According to r2SCAN with HSE06 band edges, Dy vacancy in BaDy2PdO5 (space group P4/mbm) (remark: further charges may be stable) has a ZPL energy for electron capture by the -2 charge state of 2.92 eV, an E_rel (e⁻ capture at q = -2) of 0.77 eV, an average phonon energy for electron capture in charge state -2 of 60 meV, a lower bound on the Huang–Rhys factor S for electron capture in charge state -2 of 12.9, a classical energy barrier to non-radiative electron capture by the defect in charge state -2 of 1.51 eV and a vertical emission energy for radiative electron capture by the -2 state of 2.15 eV.